With ωB97M-V//r²SCAN+rVV10, we obtain for the reaction [C6H6N]* + LaCp3 → C5H5* + [C6H6N]La(C5H5)2 (LaCp3 = tris(cyclopentadienyl)lanthanum) at a full inhibitor layer of aniline (bound by aniline + OH* → C6H6N* + H2O; 4.2 per nm²) on amorphous HfO2 surface bearing 6.7 OH groups per nm² (lateral cell area: 1.19 nm²) (remark: not checked against measurements; from a constrained structure, not a true saddle; one patch of a glass that a learned potential made; the constraint may raise the top) a transition-state energy (relative to the separated reactants) of 1.26 eV and an activation barrier (from the adsorbed state) of 2.40 eV.

With optB88-vdW//r²SCAN+rVV10, we obtain for the reaction Ru(tmm)(CO)3 → Ru(tmm)(CO)2* + CO* (Ru(tmm)(CO)3 = tricarbonyl(trimethylenemethane)ruthenium) at a full inhibitor layer of butyltrihydroxysilane (bound by Si(nBu)(OH)3 → SiC4H11O3* + ½ H2; 5.4 per nm²), less one molecule per cell, on clean Cu(111) (lateral cell area: 1.48 nm²) (remark: not checked against measurements; a lower path may exist; a surface atom is drawn up, over an unknown barrier; from a constrained structure, not a true saddle; its electronic state is in doubt; the inhibitors move aside, over an unknown barrier; the reference layer relaxed to a lower form) a transition-state energy (relative to the separated reactants) of 3.37 eV, an activation barrier (from the adsorbed state) of 3.90 eV and a shift of the transition-state energy by the inhibitor (inhibited less uninhibited surface, each at its best site) of 3.41 eV.

Calculations on the reaction Hf(NMe2)4 → C8H23HfN4* + H* (by C-H scission; Hf(NMe2)4 = tetrakis(dimethylamido)hafnium) at a full inhibitor layer of aniline (bound by aniline → C6H6N* + ½ H2; 2.7 per nm²) on clean W(110) (lateral cell area: 1.48 nm²) with rev-vdW-DF2//r²SCAN+rVV10 (remark: not checked against measurements; an unconfirmed saddle; the inhibitors move aside, over an unknown barrier) yield a transition-state energy (relative to the separated reactants) of 0.33 eV, an activation barrier (from the adsorbed state) of 1.15 eV and a shift of the transition-state energy by the inhibitor (inhibited less uninhibited surface, each at its best site) of 3.37 eV.

Calculations on the reaction Zr(NMe2)4 → C8H23N4Zr* + H* (by C-H scission; Zr(NMe2)4 = tetrakis(dimethylamido)zirconium) on disordered RuO2 layer on Ru(0001), with 3.8 OH per nm² (a model of ruthenium's native oxide) (lateral cell area: 1.57 nm²) with rev-vdW-DF2//r²SCAN+rVV10 (remark: r2SCAN+rVV10 missed its lab check on barriers; its electronic state is in doubt; one patch of a glass that a learned potential made) yield a transition-state energy (relative to the separated reactants) of -1.55 eV.

Calculations on the reaction [C6H6N]H* + Ru(EtCp)2 → [C6H6N]Ru(EtCp)* + EtCpH (Ru(EtCp)2 = bis(ethylcyclopentadienyl)ruthenium) at a full inhibitor layer of aniline (bound by aniline → C6H6N* + ½ H2; 4.0 per nm²) on O-precovered Ru(0001) (θ = 0.25 ML, hcp hollows, 2×2 structure) (lateral cell area: 1.76 nm²) with rev-vdW-DF2//r²SCAN+rVV10 (remark: not checked against measurements; from a constrained structure, not a true saddle) yield a transition-state energy (relative to the separated reactants) of 4.81 eV and an activation barrier (from the adsorbed state) of 5.41 eV.

With r²SCAN+rVV10, we obtain for the reaction Ru(tmm)(CO)3 → Ru(tmm)(CO)2* + CO (Ru(tmm)(CO)3 = tricarbonyl(trimethylenemethane)ruthenium) at a full inhibitor layer of bis(dimethylamino)dimethylsilane (bound by SiMe2(NMe2)2 + H* → SiC4H12N* + C2H7N; 2.0 per nm²) on Mo native oxide, modeled as a-MoO3 with 4.1 OH/nm² (lateral cell area: 1.46 nm²) (remark: not checked against measurements; a structure isn't fully relaxed; from a constrained structure, not a true saddle; one patch of a glass that a learned potential made) a transition-state energy (relative to the separated reactants) of 1.37 eV, an activation barrier (from the adsorbed state) of 1.93 eV and a shift of the transition-state energy by the inhibitor (inhibited less uninhibited surface, each at its best site) of 0.58 eV.

With r²SCAN+rVV10, we obtain for the reaction Ru(tmm)(CO)3 → Ru(tmm)(CO)2* + CO* (Ru(tmm)(CO)3 = tricarbonyl(trimethylenemethane)ruthenium) at a full inhibitor layer of butanethiol (bound by BuSH → C4H9S* + H*; 2.5 per nm²) on pristine (100) surface of TiC (lateral cell area: 1.21 nm²) (remark: not checked against measurements; an unconfirmed saddle) a transition-state energy (relative to the separated reactants) of 0.13 eV, an activation barrier (from the adsorbed state) of 0.76 eV and a shift of the transition-state energy by the inhibitor (inhibited less uninhibited surface, each at its best site) of 0.81 eV.

With rev-vdW-DF2//r²SCAN+rVV10, we obtain for the reaction [C6H5O]* + MoCl5 → Cl* + [C6H5O]MoCl4 at a full inhibitor layer of phenol (bound by phenol + OH* → C6H5O* + H2O; 4.1 per nm²), less one molecule per cell, on amorphous SiO2 surface bearing 4.1 OH groups per nm² (lateral cell area: 1.45 nm²) (remark: not checked against measurements; an unconfirmed saddle; one patch of a glass that a learned potential made; the slab has a lower form) a transition-state energy (relative to the separated reactants) of 0.93 eV and an activation barrier (from the adsorbed state) of 1.54 eV.

With ωB97M-V//r²SCAN+rVV10, we obtain for the reaction [C2H4S2]H* + Hf(NMe2)4 → [C2H4S2]Hf(NMe2)3* + HNMe2 (Hf(NMe2)4 = tetrakis(dimethylamido)hafnium) at a full inhibitor layer of 1,2-ethanedithiol (bound by ethanedithiol + NH2* → C2H5S2* + NH3; 3.4 per nm²), less one molecule per cell, on amorphous Si3N4 with 4.3 NH2 and 4.3 NH per nm² (1.16 nm² cell) (remark: not checked against measurements; its edge-sharing tetrahedra may be unusually reactive; one patch of a glass that a learned potential made; the reference layer relaxed to a lower form; the slab has a lower form) a transition-state energy (relative to the separated reactants) of -0.71 eV, an activation barrier (from the adsorbed state) of 0.39 eV, a reaction energy (from the separated reactants to the adsorbed products) of -1.81 eV and a reaction energy (from the separated reactants to the separated products) of -1.15 eV.

With r²SCAN+rVV10, we obtain for the reaction O-[C3H9Si]* + MoCl5 → O-MoCl4* + [C3H9Si]Cl at a full inhibitor layer of (dimethylamino)trimethylsilane (bound by SiMe3(NMe2) + H* → SiC3H9* + C2H7N; 3.3 per nm²) on Si0.5Ge0.5(100):OH,H with OH on Si and H on Ge in each dimer, alternating sides along the row (lateral cell area: 1.22 nm²) (remark: not checked against measurements; a higher saddle may lie on the way; an electron may have moved between the precursor and the surface; from a constrained structure, not a true saddle; one random arrangement of the alloy) a transition-state energy (relative to the separated reactants) of 3.06 eV and an activation barrier (from the adsorbed state) of 3.81 eV.

With r²SCAN+rVV10, we obtain for the reaction [C4H7O]* + Hf(NMe2)4 → NMe2* + [C4H7O]Hf(NMe2)3* (Hf(NMe2)4 = tetrakis(dimethylamido)hafnium) at a full inhibitor layer of butanal (bound by butanal → C4H7O* + ½ H2; 5.4 per nm²), less one molecule per cell, on clean Pt(111) (lateral cell area: 1.67 nm²) (remark: not checked against measurements; from a constrained structure, not a true saddle; the reference layer relaxed to a lower form) a transition-state energy (relative to the separated reactants) of 0.29 eV and an activation barrier (from the adsorbed state) of 1.09 eV.

With optB88-vdW//r²SCAN+rVV10, we obtain for the reaction Ru(EtCp)2 → Ru(EtCp)* + EtCp* (Ru(EtCp)2 = bis(ethylcyclopentadienyl)ruthenium) at a full inhibitor layer of aniline (bound by aniline → aniline*; 1.3 per nm²) on clean Ir(111) (lateral cell area: 1.59 nm²) (remark: not checked against measurements; from a constrained structure, not a true saddle; the top may be a constrained point on the way into the layer) a transition-state energy (relative to the separated reactants) of -0.55 eV and a shift of the transition-state energy by the inhibitor (inhibited less uninhibited surface, each at its best site) of 1.39 eV.